DFT results

With r2SCAN+rVV10, we obtain for RbBiSe2 (R-3m) an E_form of -0.92 eV/atom. Calculations on AuNbZr (P4/nmm) with r²SCAN yield an ε_2^inter(3 eV) of 21 and an ε_2^inter(5 eV) of 12. With r²SCAN, we obtain for SrPd2GeSi (I4mm) a real permittivity ε′ at 633 nm of -6.8 and an imaginary dielectric function ε_2(633 nm) of 10. With r2SCAN+U+rVV10, we obtain for Br6Ga2InTi (P-1) an electron effective mass of 2.90 m₀. With r²SCAN, we obtain for CuSY2 (Cmcm) a bulk elastic modulus of 85 GPa. Calculations on Au2PdZn4 (Cmmm) with r²SCAN yield a free-carrier plasma frequency of 6.82 eV, a Fermi velocity v_F (rms) of 9.61 ×10⁵ m/s, a ρ_0λ product of 10.9 ×10⁻¹⁶ Ω m², a minimum plasma frequency of 6.40 eV, a maximum plasma frequency of 7.02 eV and a figure of merit ρλ along the optimal transport axis of 10.4 ×10⁻¹⁶ Ω m². Calculations on CuIr3 (R-3m) with r²SCAN yield a g(E_F) of 0.71 per eV per atom. With r2SCAN + spin-orbit coupling, we obtain for Br3CaIn (Cmcm) a band gap E_g including spin-orbit coupling (r2SCAN) of 3.30 eV. With r2SCAN+U, we obtain for BaFe(PO4)(OH) (P212121) a net spin moment of 0.00 Bohr magnetons per atom. Calculations on tribarium phosphate (R-3m) with r2SCAN shifted to the HSE06 gap yield an E_onset (direct absorption, α = 1/μm) of 7.38 eV, a theoretical energy difference ΔE (absorption onset minus band gap) of 0.38 eV, an E_onset (direct absorption, α = 10/μm) of 7.55 eV, an absorption coefficient at 589 nm from direct transitions of 0.00 per μm and a η_max of an ideal 0.5 μm thick solar cell (direct transitions only) of 0.0 %. With r2SCAN+rVV10, we obtain for Bi2Se6Sr3 (R-3m) an energy separation between the two highest valence bands of 0.81 eV. With r²SCAN, we obtain for MoS6Ta3 (P6_322) a V_zz(Mo) of 9.91 ×10²¹ V/m², a molybdenum electric field gradient (EFG) asymmetry parameter of 0.12, a size of the Mo NMR quadrupolar coupling C_Q of 5.27 MHz, a highest Mo NQR frequency of 1.58 MHz, a V_zz(S) of 2.41 ×10²¹ V/m² and a sulfur electric field gradient (EFG) asymmetry parameter of 0.46. Calculations on Mg2ScSr (P4/mmm) with r²SCAN yield an average Bader charge of Sr of 1.11 e, an average Bader charge of Sc of 0.74 e and an average Bader charge of Mg of -0.93 e. With r²SCAN, we obtain for Ag4AlIn2Sr (R-3m) a V_zz(Sr) of -0.64 ×10²¹ V/m², a strontium electric field gradient (EFG) asymmetry parameter of 0.00, a size of the Sr NMR quadrupolar coupling C_Q of 4.71 MHz, a highest Sr NQR frequency of 0.785 MHz, a V_zz(In) of 6.09 ×10²¹ V/m² and an indium electric field gradient (EFG) asymmetry parameter of 0.00. Calculations on Au3Mg2Pd3 (Pmmm) with r²SCAN yield a 400–700 nm absorption cross section per volume of a sphere in water in the small-particle limit of 19 μm²/μm³ and a 700–1350 nm absorption cross section per volume of a sphere in water in the small-particle limit of 4.2 μm²/μm³. With r²SCAN, we obtain for Ca2SnIrO6 (P21/c) an electron effective mass of 11.00 m₀.